Simulation summary

When WPt5Cu4 (space group P4/mmm, tetragonal) is calculated with DFT (r2SCAN), the ΔE_f is -0.20 eV/atom.
When C11H16N2O4S (space group P2_1, monoclinic) is calculated with r²SCAN+rVV10, the ΔE_f is -0.28 eV/atom.
We ran DFT (r2SCAN) on Eu3Rh (space group Pnma, orthorhombic) and found that its ΔE_f is -0.33 eV/atom.
When Mg8Pt2Au (space group C2/m) is calculated with DFT (r2SCAN), the ΔE_f is -0.57 eV/atom.
When La2ZnSe (space group Cmcm) is calculated with r²SCAN+rVV10, the ΔE_f is -1.25 eV/atom.
We ran r²SCAN+rVV10 on Rb5PdAs2 (space group P63/mmc) and found that its ΔE_f is -0.43 eV/atom.
When La4Ir2I3 (space group P-3m1, trigonal) is calculated with r²SCAN+rVV10, the ΔE_f is -1.28 eV/atom.
When C5H6ClN3O3 (space group P2_1/c, monoclinic) is calculated with r²SCAN+rVV10, the ΔE_f is -0.25 eV/atom.
We ran DFT (r2SCAN) on Cs2Pd3(P2O7)2 (space group Cmc21) and found that its ΔE_f is -1.94 eV/atom.
When Sr2CuTeS5 (space group Cmc2_1, orthorhombic) is calculated with DFT (r2SCAN), the ΔE_f is -1.10 eV/atom.
We ran r²SCAN+rVV10 on C8H20N6NiS2 (space group P-1) and found that its ΔE_f is -0.10 eV/atom.
When LaNiPt (space group P-6m2, hexagonal) is calculated with DFT (r2SCAN), the ΔE_f is -0.79 eV/atom.